Computed values

## uncovered (111) face of iridium, N atom (in C4H12N2Si; bonded to 2 C and Si) of reacted SiH2(NMe2)2 (split into C4H12N2Si (on Ir) and 2 × H (on Ir)), surface concentration Γ = 0.98 nm⁻²
r2SCAN+rVV10 results
remark: other products may be lower
bond distance R(N–C): 1.46 Å
bond distance R(N–Si): 1.72 Å
height along the surface normal, measured from the adsorbate-free slab's topmost heavy atom: 3.4 Å

## uncovered (110) face of tungsten, N atom (bonded to 2 C and Zr, and to W of the surface; one of 3 alike) of intact adsorbed Zr(NMe2)4, surface concentration Γ = 0.88 nm⁻²
r2SCAN+rVV10 results
remark: at best metastable, as a reacted form is lower
bond distance R(N–C): 1.47 Å
bond distance R(N–Zr): 2.18 Å
adsorbate–substrate bond distance d(N–W): 2.30 Å
height along the surface normal, measured from the adsorbate-free slab's topmost heavy atom: 2.4 Å

## amorphous Ta2O5 with a surface OH density of 4.7 nm⁻², N atom (in C4H13N2OTi; bonded to 2 C and Ti) of the adsorbed product of the step O-Ti(NMe2)3* + H2O → O-Ti(NMe2)2(OH)* + HNMe2 (earlier: Ti(NMe2)4 binds at O-H and loses NMe2 as HNMe2), surface concentration Γ = 0.79 nm⁻²
r2SCAN+rVV10 results
remark: one small patch, and a learned potential made the glass; the surface is metastable, as it has a lower form; the product may have lower forms
bond distance R(N–C): 1.44 Å
bond distance R(N–Ti): 1.86 Å
height along the surface normal, measured from the adsorbate-free slab's topmost heavy atom: 0.0 Å

## bare Ge(100), with buckled dimers (p(2×2)), N atom (bonded to 2 C and Si) of intact adsorbed SiH(NMe2)3, coverage 0.78 per nm²
r2SCAN+rVV10 results
bond distance R(N–C): 1.45 Å
bond distance R(N–Si): 1.70 Å
height along the surface normal, measured from the adsorbate-free slab's topmost heavy atom: 3.7 Å

## fluorinated (001) surface of monoclinic HfO2 with a bridging F coverage of 7.6 nm⁻², N atom (bonded to 2 C and Hf; one of 2 alike) of intact adsorbed Hf(NMe2)4, surface concentration Γ = 0.95 nm⁻²
r2SCAN+rVV10 results
remark: one of several forms of this termination; the surface is metastable, as it has a lower form
bond distance R(N–C): 1.45 Å
bond distance R(N–Hf): 2.04 Å
height along the surface normal, measured from the adsorbate-free slab's topmost heavy atom: 2.7 Å

## hydroxylated α-Al2O3(0001) surface with 15.3 bridging OH groups per nm², N atom (in C4H12N2Sb; bonded to 2 C and Sb; accepting an H bond from O; one of 2 alike) of the adsorbed product of the step O-H* + Sb(NMe2)3 → O-Sb(NMe2)2* + HNMe2, surface concentration Γ = 0.73 nm⁻²
r2SCAN+rVV10 results
remark: the product may have lower forms
bond distance R(N–C): 1.45 Å
bond distance R(N–Sb): 2.09 Å
H···A distance as acceptor A in O–H···A: 1.84 Å
height along the surface normal, measured from the adsorbate-free slab's topmost heavy atom: 2.5 Å